DFT results

DFT-PBEsol gives Cs2Rb2HFBr2 (#10) (remark: doubtful: the cell and its end members may not have kept one structure) an energy of mixing from Rb4HFBr2 and Cs4HFBr2 in the P2/m structure of 11.81 meV/atom.